Within HSE06, the Zr<sub>Al</sub>–Ge<sub>Al</sub> center in wurtzite AlN (#186) (charge -1, spin 1/2, about Cs symmetry, nucleus: Al with 4 N at 1.85 to 1.90 Å, 3.34 Å from the atom with the most spin, mean of 2 alike) (remark: the isotropic part lacks core polarization) is found to have an isotropic ²⁷Al hyperfine coupling a of 22.0 MHz and an axial ²⁷Al hyperfine coupling b (A∥ = a + 2b) of 1.36 MHz.
Within DD-PBE0 on HSE06 geometries, the Ta<sub>Hf</sub>–Al<sub>Hf</sub> center in m-HfO<sub>2</sub> (charge +1, spin 1/2, about C1 symmetry, nucleus: Al with 6 O at 1.84 to 2.10 Å, part of the defect, 2.08 Å from the atom with the most spin) (remark: a lower, rearranged state exists; the isotropic part lacks core polarization) is found to have an isotropic ²⁷Al hyperfine coupling a of -16.3 MHz and an axial ²⁷Al hyperfine coupling b (A∥ = a + 2b) of 0.85 MHz.
The La<sub>Al</sub>–Hf<sub>Al</sub> center in α-Al<sub>2</sub>O<sub>3</sub> (#167) (charge 0, spin 1/2, about C3 symmetry, nucleus: Al with 6 O at 1.84 to 2.01 Å, 3.57 Å from the atom with the most spin, mean of 3 alike) was studied in r2SCAN on HSE06 geometries (remark: the isotropic part lacks core polarization), where its isotropic ²⁷Al hyperfine coupling a equals 2.54 MHz and its axial ²⁷Al hyperfine coupling b (A∥ = a + 2b) equals 0.47 MHz.
Within HSE06, the O<sub>N</sub>–Al<sub>Si</sub> center in sinoite (Si<sub>2</sub>N<sub>2</sub>O) (charge +1, spin 1/2, about C1 symmetry, nucleus: Al with 2 O at 1.67 to 1.85 Å and 2 N at 1.78 to 1.90 Å, part of the defect, 1.9 Å from the atom with the most spin) (remark: the isotropic part lacks core polarization) is found to have an isotropic ²⁷Al hyperfine coupling a of -26.7 MHz and an axial ²⁷Al hyperfine coupling b (A∥ = a + 2b) of 0.72 MHz.
The Sc<sub>Zr</sub>–Al<sub>Zr</sub> center in m-ZrO<sub>2</sub> (charge -1, spin 1/2, about C1 symmetry, nucleus: Al with 6 O at 1.86 to 2.05 Å, part of the defect, 2.05 Å from the atom with the most spin) was studied in r2SCAN on HSE06 geometries (remark: this charge is never the stable one; the isotropic part lacks core polarization), where its isotropic ²⁷Al hyperfine coupling a equals -19.1 MHz and its axial ²⁷Al hyperfine coupling b (A∥ = a + 2b) equals 0.76 MHz.
Within HSE06, the Y<sub>Zr</sub>–Al<sub>Zr</sub> center in ordered Hf<sub>0.5</sub>Zr<sub>0.5</sub>O<sub>2</sub> (#7) (polar orthorhombic phase, Hf and Zr in alternate (001) planes, charge -1, spin 1/2, about C1 symmetry, nucleus: Al with 6 O at 1.91 to 2.01 Å, part of the defect, 1.91 Å from the atom with the most spin) (remark: this charge is never the stable one; the isotropic part lacks core polarization) is found to have an isotropic ²⁷Al hyperfine coupling a of -29.3 MHz and an axial ²⁷Al hyperfine coupling b (A∥ = a + 2b) of 0.98 MHz.
The Zr<sub>Si</sub>–Al<sub>Si</sub> center in low quartz (SiO<sub>2</sub>) (charge 0, spin 1/2, about C1 symmetry, nucleus: Al with 4 O at 1.69 to 1.80 Å, part of the defect, 1.8 Å from the atom with the most spin) was studied in DD-PBE0 on HSE06 geometries (remark: HSE06, which gave the structure, may spread the hole too far; the isotropic part lacks core polarization), where its isotropic ²⁷Al hyperfine coupling a equals -28.2 MHz and its axial ²⁷Al hyperfine coupling b (A∥ = a + 2b) equals 1.05 MHz.
Al on C's site next to Be on C's site in C (Fd-3m) (charge 0, spin 1/2, about Cs symmetry, nucleus: Al with 6 C at 1.87 to 2.22 Å and 1 Be at 1.94 Å, part of the defect, 1.97 Å from the atom with the most spin) was studied in DD-PBE0 on HSE06 geometries (remark: the isotropic part lacks core polarization), where its isotropic ²⁷Al hyperfine coupling a equals -57.5 MHz and its axial ²⁷Al hyperfine coupling b (A∥ = a + 2b) equals 12.4 MHz.